formula, symmetry, case, theory, remark, result
AlH₂Br adsorbed on Al-terminated D023-ZrAl₃(110), -, -, detailed balance with unit sticking on optB88-vdW//rev-vdW-DF2, the same calculation in rev-vdW-DF2 missed its lab check on binding energies, log10 of the desorption rate constant in s⁻¹ (200 °C) -5.0; log10 of the desorption rate constant in s⁻¹ (300 °C) -1.2; log10 of the desorption rate constant in s⁻¹ (400 °C) 1.5
amorphous InGaZnO4, -, "reaction Zn-O + NH3 → Zn-NH2 + H-O of one molecule with one Zn-O bond, mean over 3 typical bonds", rev-vdW-DF2 on r2SCAN+rVV10 geometries, the same calculation in r2SCAN+rVV10 missed its lab check on reaction energies; a learned potential made the glass; the search is unsure in glasses with a metal; at some sites the attacked bond doesn't fully break, "reaction energy (from the free gas and the empty glass, negative if favourable) 1.68 eV"
"Si₃H₈* → SiH₃SiHSiH₃* + H* on I-precovered, Si-terminated tetragonal MoSi₂(112) (5.6 I/nm²)", -, lateral cell area: 1.24 nm², harmonic transition-state theory on optB88-vdW//rev-vdW-DF2, "the same calculation in rev-vdW-DF2 missed its lab check on clean surfaces' barriers; the barrier may be far too high, as the path may not begin at the reactant's lowest pose; the surface itself rearranges; the layer rearranges into a higher form than its reference, and a lower one may exist; the search may have missed a lower arrangement of the layer", "log10 of the reaction probability per collision from the gas (300 °C, if the layer doesn't block it) -11.5"
Nb monomer at a close-packed step on Ir(100), -, -, transition-state theory on RPBE with r2SCAN+rVV10's prefactor, the same calculation in r2SCAN+rVV10 missed its lab check on barriers, rate per path of descending the step by a hop (25 °C) 1.3e-18 s⁻¹; rate per path of descending the step by a hop (100 °C) 1.6e-12 s⁻¹; rate per path of descending the step by a hop (250 °C) 1.4e-05 s⁻¹; rate per path of descending the step by a hop (400 °C) 0.097 s⁻¹
amorphous In-Ga oxide (In:Ga = 1:5), -, "O atom (bonded to 1 In and 2 Ga; 3.01 Å from the defect) at an O vacancy (charge 0; the missing O was bonded to 1 In and 2 Ga; nearest metals Ga at 1.5 Å, Ga at 1.7 Å, In at 2.2 Å, Ga at 3.5 Å and Ga at 3.6 Å)", LAK on r2SCAN geometries, such values missed their lab check; a learned potential made the glass, quadrupole coupling C_Q of ¹⁷O 3.69 MHz
α-cristobalite SiO2(101) with 4.9 single silanols per nm², -, "band of the symmetric Hf-O stretch of O bonded to C and Hf (mixed with the O-C stretch of CH3 bonded to O; one mode per cell) at the reacting site after the step O-Hf(OMe)3* + H2O → O-Hf(OH)(OMe)2* + MeOH (earlier: Hf(OMe)4 monomer binds at O-H and loses OMe as MeOH), 1.6 nm² cell", r2SCAN+rVV10, "the product may have lower forms; less sure, as it couples to atoms that were held", share of the named motion in the band 74 %
Al2O3 on Al0.25Ga0.75N(0001), -, Ga atom (bonded to 1 O at 1.85 Å and 2 N at 1.89 Å; 2.3 Å from the defect's centre; 0.8 Å into the Al0.25Ga0.75N from the interface at the Ga face (0001) of Al0.25Ga0.75N) at an N vacancy with added F (charge +2; 1.4 Å into the Al0.25Ga0.75N from the interface at the Ga face (0001) of Al0.25Ga0.75N) in a stack, HSE06, one small model of the interface; the glass has partly ordered, intrinsic-atomic-orbital (IAO) charge of Ga (ground state) 1.01 e
phosphorus substituting for silicon with added hydrogen close to the interface of SiO₂ with the (0001) and (000-1) faces of 4H-SiC, -, "at a depth of 5.8 Å in 4H-SiC, measured from interface 1 between its Si face (0001) and SiO₂", r²SCAN, one site in one model; the passivant doesn't stay bonded at the defect; not checked against measurements, passivation reaction energy (negative if exothermic) exchanging atoms with H2 molecules (Fermi level at mid-gap of 4H-SiC) 2.06 eV
C, Fd-3m, "S on C's site, charge -1, spin 1/2, about C2v symmetry, nucleus: C with 3 C at 1.52 to 1.53 Å and 1 S at 1.79 Å, 1.79 Å from the atom with the most spin, mean of 2 alike", DD-PBE0 on HSE06 geometries, probably depends on the cell's size, isotropic ¹³C hyperfine coupling a 158 MHz; axial ¹³C hyperfine coupling b (A∥ = a + 2b) 7.56 MHz; net spin on the atom (in its Voronoi cell) 0.085 electrons
amorphous Ga₂O₃, -, "O atom (bonded to 3 Ga; 3.05 Å from the defect) at an O vacancy holding one H (charge -1; as H on metal; the missing O was bonded to 3 Ga; nearest metals Ga at 1.7 Å, Ga at 1.7 Å, Ga at 2.0 Å, Ga at 3.3 Å and Ga at 3.3 Å)", r²SCAN, "not checked against measurements; a learned potential made the glass; metals trap two of the electrons; without the cell's charged background, about 0.2 eV higher per unit of positive charge; with the core hole its sign may differ", initial-state O 1s binding-energy shift (relative to its element's mean in the defect-free film) -0.65 eV; initial-state O 1s binding-energy shift (relative to the same atom without the defect) -0.44 eV
"Si_3≡B configuration, B substituting for the dangling-bond C, near the Al₂O₃/4H-SiC(0001) interface", -, "at a depth of 1.1 Å in 4H-SiC, measured from interface 2 between its C face (0001̄) and Al₂O₃", HSE06, one site in one model; shallow levels aren't counted, stable charge with the Fermi level at the VBM of 4H-SiC 1 e; stable charge with the Fermi level at the CBM of 4H-SiC -2 e
beta-silicon nitride, #176, "substitutional germanium impurity at the silicon site neighboring a substitutional germanium impurity at the silicon site (Ge_Si–Ge_Si), defect charge -1, electron spin 1/2, point symmetry ~C1", DD-PBE0 on HSE06 geometries, this charge is never the stable one, net spin on all the Ge atoms 0.35 electrons; net spin on all the N atoms 0.49 electrons; net spin on all the Si atoms 0.16 electrons